Computed values

| Formula | Space group | Method | Remark | Result |
|---|---|---|---|---|
| Cu₂TaGe | P4/mmm, no. 123 | r2SCAN | - | DOS(EF) 0.33 per eV per atom |
| SrLaCu3 | Cmcm | r2SCAN | metallic, and in good metals electrons carry most of the heat | ratio of bulk modulus to shear modulus 2.66; longitudinal sound velocity 2.83 km s⁻¹; shear wave velocity 1.42 km s⁻¹; Debye sound velocity vD 1.59 km s⁻¹; θD 163 K; theoretical minimum κL 0.38 W/m·K |